Calculated properties

NiCu2Sn (space group Amm2, orthorhombic), on the lattice of AgCu2Sn; GGA-PBEsol; density of states within about 0.2 eV of the Fermi level: 0.547 states/eV per atom
MnIr2 (space group Cmmm, orthorhombic); PBEsol+SOC; density of states within about 0.2 eV of the Fermi level: 0.953 states/eV per atom; largest spin moment on one atom: 2.717 μB; largest orbital moment on one atom, in size: 0.122 μB
W3CuAl2 (space group P2/m); DFT-LDA; density of states within about 0.2 eV of the Fermi level: 0.509 states/eV per atom
ReMoSSe3 (space group P3m1, trigonal); r²SCAN+D3(BJ); density of states within about 0.2 eV of the Fermi level: 0.574 states/eV per atom
ordered Zr0.25Hf0.75N (space group I4/mmm, tetragonal), on the lattice of ZrTi3N4; GGA-PBEsol; density of states within about 0.2 eV of the Fermi level: 0.254 states/eV per atom
Nb3TiCN2 (space group Immm); optB86b-vdW; density of states within about 0.2 eV of the Fermi level: 0.518 states/eV per atom
Hf2Ru (space group P-3m1, trigonal); HSE12; density of states within about 0.2 eV of the Fermi level: 0.850 states/eV per atom
HfW2C2 (space group R-3m, rhombohedral); HSE; density of states within about 0.2 eV of the Fermi level: 0.356 states/eV per atom
TiAl2 (space group P6_222, hexagonal), on the lattice of TiSi2; HSE; density of states within about 0.2 eV of the Fermi level: 0.782 states/eV per atom
PdGe2TeS4Se (space group P1, triclinic), on the lattice of PdPt2TeS4Se; r²SCAN; density of states within about 0.2 eV of the Fermi level: 0.167 states/eV per atom
LaZnSi (space group P-6m2, hexagonal), +3% biaxial strain in the (0001) plane, other dimensions held; r²SCAN-L; density of states within about 0.2 eV of the Fermi level: 0.673 states/eV per atom; mean Fermi velocity: 3.372 10⁵ m/s; energy relative to the unstrained cell: 22.88 meV/atom; mean in-plane stress, positive in tension: 5.545 GPa
Ta2Si3C4Ge (space group I-4m2, tetragonal); HSE; density of states within about 0.2 eV of the Fermi level: 0.402 states/eV per atom
SnAgGe (space group F-43m, cubic); HSE12s; density of states within about 0.2 eV of the Fermi level: 0.522 states/eV per atom
TiTaMnIr (space group F-43m, cubic); GW (G₀W₀@PBE); density of states within about 0.2 eV of the Fermi level: 0.967 states/eV per atom; spin polarisation near the Fermi level: 17.71 %
LaY2Ga (space group P4/mmm, tetragonal); HSE; density of states within about 0.2 eV of the Fermi level: 0.796 states/eV per atom; mean Fermi velocity: 3.545 10⁵ m/s
TaTi2W3C3 (space group P3m1); MGGAC; density of states within about 0.2 eV of the Fermi level: 0.367 states/eV per atom
Lu3AlC (space group Pm-3m), on the lattice of Sc3AlC; HSE; density of states within about 0.2 eV of the Fermi level: 0.099 states/eV per atom
NbTi3C2N2 (space group I4/mmm, tetragonal), on the lattice of HfTi3C2N2; HISS; density of states within about 0.2 eV of the Fermi level: 0.256 states/eV per atom
HfZn3 (space group P4/mmm); DFT-LDA; density of states within about 0.2 eV of the Fermi level: 0.422 states/eV per atom
ZrTi4C5 (space group I4/m), on the lattice of TaTi4C5; HSE12s; density of states within about 0.2 eV of the Fermi level: 0.099 states/eV per atom
ScZr2Zn6 (space group P6/mmm); LAK; density of states within about 0.2 eV of the Fermi level: 0.574 states/eV per atom
Y3AuZn2 (space group P4/mmm); AM05; density of states within about 0.2 eV of the Fermi level: 0.821 states/eV per atom
LuAuGe (space group P6_3mc, hexagonal), -2% uniaxial strain along [1-100]; optB88-vdW; density of states within about 0.2 eV of the Fermi level: 0.181 states/eV per atom
NbCoIrSi2 (space group I-4m2, tetragonal); DFT-LDA; density of states within about 0.2 eV of the Fermi level: 0.458 states/eV per atom
SrMg2Cu (space group R3m, rhombohedral); r²SCAN+SOC; density of states within about 0.2 eV of the Fermi level: 0.629 states/eV per atom; mean Fermi velocity: 5.863 10⁵ m/s
ordered In0.5Al0.5Sb (space group P2/m, monoclinic); r²SCAN; density of states within about 0.2 eV of the Fermi level: 0.478 states/eV per atom; mean Fermi velocity: 8.365 10⁵ m/s
YbIn2Sb2 (space group P-3m1, trigonal); r²SCAN (remark: doubtful); density of states within about 0.2 eV of the Fermi level: 1.213 states/eV per atom
Y3AgAl3Ge2 (space group P-62m); GGA-PBEsol; density of states within about 0.2 eV of the Fermi level: 0.450 states/eV per atom; shear modulus (Hill average): 51.41 GPa; Young's modulus (Hill average): 129.2 GPa; elastic constant C11: 135.7 GPa; elastic constant C12: 64.07 GPa; elastic constant C13: 58.29 GPa
ordered ZnSe0.25Te0.75 (space group R-3m, rhombohedral), on the lattice of Sn4SeTe3; OFR2; density of states within about 0.2 eV of the Fermi level: 0.569 states/eV per atom
NbGe2 (space group I4/mmm, tetragonal), on the lattice of VGe2; HSE; density of states within about 0.2 eV of the Fermi level: 0.220 states/eV per atom; mean Fermi velocity: 9.048 10⁵ m/s
Cr4N (space group Cmmm, orthorhombic), at 2.5 GPa; SCAN; density of states within about 0.2 eV of the Fermi level: 1.093 states/eV per atom
SnGeSi (space group P-3m1, trigonal), +3% biaxial strain in the (0001) plane; DFT-LDA; density of states within about 0.2 eV of the Fermi level: 0.064 states/eV per atom